Task: estimate the r2SCAN meta-GGA result for CsAc2CuS4 (Cmcm).
Answer: net magnetic moment μ 0.0 μB/atom

Q: What does r2SCAN+rVV10 give for ZrI (R-3m)?
A: The net magnetic moment μ is 0.0 μB/atom.

Task: estimate the r2SCAN meta-GGA result for Rb2Be2Si2O7 (Pnn2).
Answer: net magnetic moment μ 0.0 μB/atom

Task: estimate the r2SCAN+rVV10 result for UO3 (Pm-3m).
Answer: net magnetic moment μ 0.0 μB/atom

Q: What does r2SCAN meta-GGA give for LuReB2 (Pnma)?
A: The net magnetic moment μ is 0.0 μB/atom.

Task: estimate the vdW-DF3-opt2 result for NbS2Cl2 (C2/m).
Answer: net magnetic moment μ 0.0 μB/atom

Task: estimate the rev-vdW-DF2 result for ICl (Cmcm).
Answer: net magnetic moment μ 0.0 μB/atom

Task: estimate the r2SCAN meta-GGA result for CaZnGe2O6 (R3).
Answer: net magnetic moment μ 0.0 μB/atom